{"compound": "ordered Hf0.8Ti0.2N(110) surface", "space_group": "I4/m, tetragonal", "system": "10.0 Å slab", "method": "MS-B86bl", "DOS near EF (about ±0.2 eV) [states/eV per atom]": 0.385}